DFT results

crystal & space group & case & experimental value & functional & remark & result \\
\hline
Zn$_{6}$Fe & Fm-3m & spins ferromagnetic & - & AM05 & - & D(E) averaged from about 0.4 eV below to about 0.4 eV above E$_{F}$ 0.327 states/eV per atom; maximum atom-resolved spin moment 1.408 μB \\
C$_{6}$H$_{6}$N$_{4}$O$_{2}$ & P-1 & +2% biaxial strain in the (100) plane & - & SevenNet-0+D3(BJ) (machine-learned potential) & - & E$_{strained}$ − E$_{unstrained}$ 0.599 meV/atom; average in-plane stress (σ$_{xx}$ + σ$_{yy}$)/2 (tensile > 0) 0.519 GPa \\
PdCo & Pmma & at 20 GPa & - & r2SCAN & - & atomic volume 12.1 Å³ per atom \\
LiH$_{2}$OCl & Pmma & - & LiH2OCl (phase not stated): formation enthalpy -1.4771 eV/atom (298 K) & MACE-MPA-0+D3(BJ) (machine-learned potential) & - & formation energy -1.56 eV/atom \\
InCuAg & P-6m2 & - & - & PET-OMat-S (machine-learned potential) & - & atomic volume 17.7 Å³ per atom \\
ordered ScHf$_{2.5}$Zr$_{0.5}$N$_{4}$ & I4/mmm & - & - & r2SCAN & - & lattice constant a 6.387 Å; c lattice constant 9.031 Å; density 10.69 g/cm³; average nearest-neighbor distance 2.244 Å; shortest bond length from Sc to its first coordination sphere 2.258 Å; distance from Sc to its farthest first-shell neighbor 2.258 Å \\
IrCo$_{4}$Ti & F-43m & - & - & vdW-DF-C09 & - & D(E) averaged from about 0.2 eV below to about 0.2 eV above E$_{F}$ 1.316 states/eV per atom; spin polarization near the Fermi level -59.22 %; maximum atom-resolved spin moment 1.416 μB \\
cuprous ferrite & C2/m & - & - & SevenNet-0 (machine-learned potential) & doubtful & Debye temperature (elastic) 373.9 K \\